First-principles data

Q: What does r2SCAN+rVV10 give for the Rb12Au6O(01-12) surface [R-3, no. 148]?
A: The surface energy σ is 0.17 J/m².

Q: What does HSE06 give for CaV2O6 (calcium metavanadate) [C2/m, no. 12] (temperature: 300)?
A: The κph at 300 K along the most thermally conductive direction, from the BTE at the HSE06 level is 5.70 W/(m·K), the orientation-averaged phonon thermal conductivity at 300 K excluding phonon-isotope scattering (BTE with the HSE06 hybrid functional) is 3.56 W/(m·K), the 4-phonon scattering normalised by total scattering for heat-transporting modes at 300 K (phonon Boltzmann equation, HSE06 hybrid DFT) is 28.1 %, the Λ50 at 300 K (phonon BTE, HSE06) is 4.3 nm, the phonon thermal conductivity along a at 300 K from the BTE with HSE06 force constants is 2.00 W/(m·K) and the lattice thermal conductivity along the b axis at 300 K from the Boltzmann transport equation with HSE06 is 5.70 W/(m·K).

Task: estimate the r2SCANh result for GdScO3 (gadolinium scandate) [P63cm, no. 185].
Answer: calculated min. direct gap 4.49 eV, calculated fundamental gap including spin–orbit effects 4.45 eV, mass density 6.06 g/cm³ and formation energy ΔEcp relative to the most competing phases 31 meV per atom
Experiment gives GdScO3 (perovskite, Pnma) a density of 6.638 g/cm³ (from unit-cell volume).

Q: What does an independent-particle absorption spectrum (r2SCAN, shifted to HSE06's gap) give for chalcopyrite zinc tin phosphide?
A: The calculated absorption onset offset E_onset − Eg is 0.04 eV, the birefringence Δn at 589 nm is 0.029 and the refractive index at 589 nm is 3.65.

Q: What does r2SCAN give for Li2CrO4 (lithium chromate) [Pmn21, no. 31]?
A: The bulk modulus B0 is 35 GPa.

Q: What does Boltzmann equation in r2SCAN give for Ba2Sc2O5 [Ima2, no. 46] (temperature: 300)?
A: The mean phonon thermal conductivity at 300 K calculated with the r2SCAN functional is 3.19 W/(m·K), the lattice contribution to the thermal conductivity along the least conducting axis at 300 K, calculated by solving the BTE with the r²SCAN functional is 2.70 W/(m·K), the max-to-min anisotropy ratio of the phonon thermal conductivity at 300 K from r²SCAN BTE calculations is 1.42, the mean ratio of phonon line width to phonon frequency at 300 K (DFT-BTE, r2SCAN) is 3.41 % and the fractional contribution of intermode tunnelling to κph at T = 300 K from the phonon Boltzmann equation in r2SCAN is 14.38 %.

Task: estimate the r2SCAN+rVV10 result for In4AsP3 [Amm2, no. 38].
Answer: mass density 4.98 g/cm³, formation energy ΔEcp relative to the most competing phases 4 meV per atom and cohesive energy 3.38 eV per atom

Q: What does DD-RSH-CAM with spin-orbit coupling give for AlGeTe3 [R-3]?
A: The calculated DD-RSH-CAM minimum direct gap minus fundamental gap is 0.03 eV.